compound	space group	system	method	result
Ba3Nb2O8	R-3	-	r2SCAN+rVV10	magnetic moment 0.00 μB per atom
Ir₃TeBr₇	No. 156	-	r2SCAN+rVV10	density 7.21 g/cm³; energy above competing phases 29 meV/atom; cohesive energy 3.59 eV/atom
TlScAlF7	P-1	no spin	r2SCAN+rVV10	formation energy -3.69 eV per atom
RuAlO₄	No. 109	-	DFT (r2SCAN)	density 5.44 g/cm³; energy above competing phases -11 meV/atom; cohesive energy 5.53 eV/atom